DFT results

a-InGaO (In:Ga = 2:1), Ga atom (bonded to 4 O; 3.32 Å from the defect) at interstitial H (charge -1; as a hydroxyl; nearest metals In at 2.4 Å, In at 2.5 Å, In at 2.5 Å, In at 2.9 Å and Ga at 3.2 Å) by LAK on r2SCAN geometries (remark: such values missed their lab check; a learned potential made the glass; it may ionize in a larger cell; metals trap two of the electrons, and in HSE06 such forms are almost never as stable as charge +1; includes a lasting rearrangement of the glass) => ⁷¹Ga C_Q 20.7 MHz
amorphous In-Ga oxide (In:Ga = 1:2), Ga atom (bonded to 4 O; 3.70 Å from the defect) at an O vacancy (charge +2; the missing O was bonded to 2 In and 1 Ga; nearest metals Ga at 2.1 Å, In at 2.2 Å, In at 2.4 Å, Ga at 2.9 Å and Ga at 3.4 Å) by r²SCAN (remark: such values missed their lab check; a learned potential made the glass; the sign means little, as η is near 1) => ⁷¹Ga C_Q -15.4 MHz, η (EFG) 0.90
amorphous Ga-Zn oxide (Ga:Zn = 5:1), Ga atom (bonded to 4 O; 3.59 Å from the defect) at an O vacancy holding one H (charge -1; as H on metal; the missing O was bonded to 3 Ga and 1 Zn; nearest metals Ga at 1.6 Å, Ga at 1.7 Å, Ga at 2.3 Å, Zn at 2.6 Å and Ga at 3.4 Å) by r²SCAN (remark: such values missed their lab check; a learned potential made the glass; metals trap two of the electrons) => ⁷¹Ga C_Q 31.1 MHz, η (EFG) 0.11
Ga$_{2}$O$_{3}$ (amorphous), Ga atom (bonded to 4 O; 3.11 Å from the defect) at an O vacancy holding one H (charge -1; as H on metal; the missing O was bonded to 3 Ga; nearest metals Ga at 1.4 Å, Ga at 1.7 Å, Ga at 2.1 Å, Ga at 3.1 Å and Ga at 3.5 Å) by LAK on r2SCAN geometries (remark: such values missed their lab check; a learned potential made the glass; metals trap two of the electrons) => ⁷¹Ga C_Q -10.5 MHz
a-InGaO (In:Ga = 1:5), Ga atom (bonded to 4 O at 1.86 to 1.89 Å), defect-free, melt-quenched sample 3 by HSE06 on r2SCAN geometries (remark: such values missed their lab check; a learned potential made the glass) => ⁷¹Ga C_Q 21.8 MHz
amorphous indium gallium zinc oxide with an atomic ratio of In:Ga:Zn = 2:3:1, Ga atom (bonded to 4 O; 3.58 Å from the defect) at an O vacancy (charge 0; the missing O was bonded to 2 In and 2 Ga; nearest metals Ga at 1.7 Å, In at 1.9 Å, Ga at 2.6 Å, In at 2.7 Å and Ga at 3.6 Å) by r²SCAN (remark: such values missed their lab check; a learned potential made the glass) => ⁷¹Ga C_Q 8.7 MHz, η (EFG) 0.48
amorphous indium gallium zinc oxide with an atomic ratio of In:Ga:Zn = 5:1:6, Ga atom (bonded to 5 O at 1.82 to 2.16 Å), defect-free, melt-quenched sample 6 by HSE06 on r2SCAN geometries (remark: such values missed their lab check; a learned potential made the glass) => ⁷¹Ga C_Q 17.5 MHz
amorphous Ga-Zn oxide (Ga:Zn = 2:1), Ga atom (bonded to 4 O; 3.53 Å from the defect) at interstitial H (charge -1; as H on metal; nearest metals Ga at 1.5 Å, Ga at 2.5 Å, Ga at 2.8 Å, Ga at 3.0 Å and Ga at 3.1 Å) by HSE06 on r2SCAN geometries (remark: such values missed their lab check; a learned potential made the glass; usually not the lowest form at this charge) => ⁷¹Ga C_Q -15.9 MHz
a-GaZnO (Ga:Zn = 1:2), Ga atom (bonded to 5 O at 1.86 to 2.05 Å), defect-free, melt-quenched sample 5 by HSE06 on r2SCAN geometries (remark: such values missed their lab check; a learned potential made the glass) => ⁷¹Ga C_Q 13.6 MHz
a-InGaO (In:Ga = 1:1), Ga atom (bonded to 5 O; 3.99 Å from the defect) at an O vacancy holding one H (charge +1; as H on metal; the missing O was bonded to 3 In and 1 Ga; nearest metals In at 2.5 Å, In at 2.5 Å, In at 2.7 Å, Ga at 2.7 Å and In at 3.0 Å) by LAK on r2SCAN geometries (remark: such values missed their lab check; a learned potential made the glass; includes a lasting rearrangement of the glass) => ⁷¹Ga C_Q 18.2 MHz
amorphous In-Ga-Zn oxide (In:Ga:Zn = 1:3:6), Ga atom (bonded to 4 O; 3.58 Å from the defect) at interstitial H (charge +1; as a hydroxyl; nearest metals Zn at 2.4 Å, Zn at 2.4 Å, Zn at 2.6 Å, Ga at 2.8 Å and Zn at 2.8 Å) by HSE06 on r2SCAN geometries (remark: such values missed their lab check; a learned potential made the glass; includes a lasting rearrangement of the glass) => ⁷¹Ga C_Q 28.2 MHz
amorphous indium gallium zinc oxide with an atomic ratio of In:Ga:Zn = 1:3:2, Ga atom (bonded to 5 O; 3.38 Å from the defect) at an O vacancy holding one H (charge -1; as H on metal; the missing O was bonded to 2 In, 1 Ga and 1 Zn; nearest metals Ga at 2.1 Å, In at 2.2 Å, Zn at 2.2 Å, In at 2.4 Å and Zn at 3.2 Å) by r²SCAN (remark: such values missed their lab check; a learned potential made the glass; it may ionize in a larger cell; metals trap two of the electrons, and in HSE06 such forms are almost never as stable as charge +1) => ⁷¹Ga C_Q 12.7 MHz, η (EFG) 0.14